## CrNi<sub>12</sub>Pt<sub>3</sub> intermetallic (P4/mmm, #123)
r2SCAN results
net spin moment: 0.58 μ_B/atom

## Fe<sub>7</sub>Co<sub>4</sub>Ga intermetallic (P-1, #2)
r2SCAN results
net spin moment: 2.20 μ_B/atom

## La<sub>2</sub>GdMg<sub>3</sub>Ir<sub>2</sub>Pd (Amm2, #38)
r2SCAN results
net spin moment: 0.82 μ_B/atom

## Ca<sub>2</sub>NbVO<sub>6</sub> (calcium niobium vanadium oxide) (P-1, #2)
r2SCAN+U results
net spin moment: 0.00 μ_B/atom

## WMnP2 (P63/mmc)
r2SCAN results
net spin moment: 0.00 μ_B/atom

## MnAl<sub>2</sub>TiO<sub>6</sub> (manganese aluminum titanium oxide) (R3, #146)
r2SCAN+U results
net spin moment: 0.00 μ_B/atom

## KSr<sub>2</sub>UO<sub>5</sub> (potassium strontium uranium oxide) (Immm, #71)
r2SCAN+U results
net spin moment: 0.00 μ_B/atom

## MnVF<sub>5</sub> (manganese vanadium fluoride) (Immm, #71)
r2SCAN+U results
net spin moment: 0.00 μ_B/atom

## Ta<sub>3</sub>Fe<sub>2</sub>Ru intermetallic (P4/mmm, #123)
r2SCAN results
net spin moment: 0.43 μ_B/atom

## NbCoP (niobium cobalt phosphide) (P2<sub>1</sub>/m, #11)
r2SCAN results
net spin moment: 0.00 μ_B/atom

## Ti<sub>2</sub>MnCo<sub>9</sub> intermetallic (R3m, #160)
r2SCAN results
net spin moment: 1.22 μ_B/atom

## Mn4Ni15Si (P4/mmm)
r2SCAN results
net spin moment: 1.15 μ_B/atom

## V<sub>2</sub>MoO<sub>6</sub> (vanadium molybdenum oxide) (P4<sub>2</sub>/mnm, #136)
r2SCAN+U results
net spin moment: 0.44 μ_B/atom

## CuV<sub>5</sub>O<sub>12</sub> (copper vanadium oxide) (C2, #5)
r2SCAN+U results
net spin moment: 0.11 μ_B/atom

## Ti<sub>5</sub>Rh<sub>4</sub>Ir intermetallic (P4/mmm, #123)
r2SCAN results
net spin moment: 0.10 μ_B/atom

## Rb<sub>2</sub>GaPu<sub>3</sub>O<sub>12</sub> (rubidium gallium plutonium oxide) (C2/m, #12)
r2SCAN+U results
net spin moment: 0.17 μ_B/atom

## GaAmO3 (P63/mmc)
r2SCAN results
net spin moment: 0.00 μ_B/atom

## Ce5UN6 (C2/m)
r2SCAN results
net spin moment: 0.00 μ_B/atom

## Na<sub>2</sub>NiF<sub>5</sub> (sodium nickel fluoride) (C2/c, #15)
r2SCAN+U results
net spin moment: 0.00 μ_B/atom

## Ag3CuF6 (P21/c)
r2SCAN results
net spin moment: 0.00 μ_B/atom

## Tl<sub>2</sub>Pb<sub>2</sub>NpO<sub>6</sub> (thallium lead neptunium oxide) (C2/m, #12)
r2SCAN results
net spin moment: 0.09 μ_B/atom

## GaRuF6 (R-3)
r2SCAN results
net spin moment: 0.12 μ_B/atom

## Hf<sub>3</sub>NbS<sub>8</sub> (hafnium niobium sulfide) (R-3m, #166)
r2SCAN+rVV10 results
net spin moment: 0.00 μ_B/atom

## SrTi<sub>2</sub>Nb<sub>2</sub>O<sub>6</sub> (strontium titanium niobium oxide) (P4/mmm, #123)
r2SCAN+U results
net spin moment: 0.00 μ_B/atom